{"compound": "BaCa₃Si₈", "space_group": "R32", "method": "r2SCAN", "formation enthalpy [eV per atom]": -0.38}
{"compound": "TaTi₂Fe₃Co₃Si₃", "space_group": "Imm2", "method": "TM", "remark": "doubtful: it includes the strain energy of another functional's geometry", "formation enthalpy [eV per atom]": -0.67}
{"compound": "In2PN", "space_group": "P3m1", "method": "PET-MAD-S 1.6 (machine-learned potential)", "formation enthalpy [eV per atom]": -0.09}
{"compound": "VTi₃C₂Si₂", "space_group": "Pmm2", "method": "SevenNet-l3i5 (machine-learned potential)", "formation enthalpy [eV per atom]": -0.41}
{"compound": "W4Mo3", "space_group": "R3m", "method": "HSE06", "formation enthalpy [eV per atom]": 0.00}
{"compound": "CsRbCa₂As₂", "space_group": "P4mm", "method": "PBEsol", "formation enthalpy [eV per atom]": -0.87}
{"compound": "ScAlTa₂O₈", "space_group": "Imm2", "method": "HSE06", "formation enthalpy [eV per atom]": -3.17}
{"compound": "K₂NaAuO", "space_group": "P4/mmm", "method": "MACE-MPA-0 (machine-learned potential)", "formation enthalpy [eV per atom]": -0.84}
{"compound": "Sr₂La₂NaLiS₂Se₄", "space_group": "Amm2", "method": "PET-OMat-S (machine-learned potential)", "formation enthalpy [eV per atom]": -1.79}
{"compound": "FrNbN₂", "space_group": "Fd3̄m", "method": "HSE06", "formation enthalpy [eV per atom]": -0.80}
{"compound": "ZrNi2Si2", "space_group": "I4/mmm", "method": "OFR2", "formation enthalpy [eV per atom]": -0.83}
{"compound": "AgCdInSe3", "space_group": "Cm", "method": "r2SCAN", "formation enthalpy [eV per atom]": -0.60}
{"compound": "Cs₃PS₃", "space_group": "R3m", "method": "PBEsol", "formation enthalpy [eV per atom]": -0.99}
{"compound": "LiTiRuBi", "space_group": "F4̄3m", "method": "PBEsol", "formation enthalpy [eV per atom]": -0.29}
{"compound": "MgTiPdIn", "space_group": "F4̄3m", "method": "LDA", "formation enthalpy [eV per atom]": -0.38}
{"compound": "MgPd₄Zn₂Ga", "space_group": "P4/mmm", "method": "MACE-MPA-0 (machine-learned potential)", "formation enthalpy [eV per atom]": -0.64}